Computed values

compound, symmetry, system, method, remark, result
NHN adsorbed on Rh(111), -, -, rev-vdW-DF2, -, net Bader charge on the adsorbate -0.29 e; work function change on adsorption (one adsorbate per 1.01 nm²) -0.45 eV; highest harmonic wavenumber of the adsorbate 3242 cm-1
2×1-reconstructed Si(100) with both atoms of each dimer terminated by one Cl apiece, -, "reaction Cl* + SiH3Me → H* + SiH2MeCl (SiH3Me = methylsilane), in-plane cell area 1.18 nm², pressure of the gas 10 Pa", transition-state theory on r2SCAN+rVV10, this method missed its lab check on sticking probabilities, "log10 of the net rate per site in s⁻¹, ignoring competing reactions (150 °C) -15.4; log10 of the net rate per site in s⁻¹, ignoring competing reactions (250 °C) -12.3; log10 of the net rate per site in s⁻¹, ignoring competing reactions (350 °C) -10.2; log10 of the net rate per site in s⁻¹, ignoring competing reactions (450 °C) -8.6"
gaseous Nb(SH)2, -, name: bis(sulfanyl)niobium, ωB97M-V without VV10//ωB97X-D3(BJ), not checked against measurements, mean static electronic polarizability 14.6 Å³
Mo2N, I41/amd, "free-standing 0.43 nm thick (100) film, 2 atomic layers, 300 K, current along [001]", PBEsol on rescaled r2SCAN geometries, not checked against measurements, ballistic conductance per width 5.22 G₀/nm; ballistic conductance per cross-sectional area 0.957 ×10¹⁵ S/m²; ratio to the bulk's ballistic conductance per area 1.07; ratio to the bulk's conductivity (at the same constant relaxation time) 0.827
the gas-phase ion-pair formation e⁻ + CH3C≡CH → C2H⁻ + CH3⁺ + e⁻, -, parent molecule: propyne, PBE0-D3(BJ)//ωB97X-D3(BJ), not checked against measurements, thermochemical threshold energy at 0 K 12.55 eV
monoclinic HfO2, P21/c, "Si on Hf's site next to a vacancy of Hf, in the lowest form on its migration path", PBEsol, a rival form or path lies close; not checked against measurements, "relaxation volume (charge -4, Fermi level at the valence band top) 15.4 Å³; relaxation volume (charge -4, Fermi level at the conduction band bottom) 9.4 Å³"
gaseous ScI⁺, -, "doublet, cation of: scandium monoiodide", ωB97X-D3(BJ), -, Hirshfeld charge on the Sc atom 1.04 e; Hirshfeld charge on the I atom -0.04 e; Hirshfeld spin population on the Sc atom 1.01; Hirshfeld spin population on the I atom -0.01
gas-phase electron-impact dissociative ionization CuFCl + e⁻ → F⁺ + CuCl + 2e⁻, -, -, r2SCAN-D4//ωB97X-D3(BJ), not checked against measurements; an electronic state is unsure, thermochemical threshold energy at 0 K 21.33 eV